Simulation summary

niobium disilicide in No. 180, free-standing [2-1-10] NW (diameter 1.18 nm), 36-atom Nb12Si24 repeat unit, axial transport at 300 K by PBEsol on rescaled r2SCAN geometries (remark: not checked against measurements; partly reconstructed from the ideal cut; functionals differ widely on its moments; its moments gain little, and may vanish with more k-points) => ballistic conductance at E − EF = -0.2 eV 2.49 G₀, ballistic conductance at E − EF = -0.1 eV 1.89 G₀, ballistic conductance at E − EF = +0.1 eV 2.32 G₀, ballistic conductance at E − EF = +0.2 eV 2.23 G₀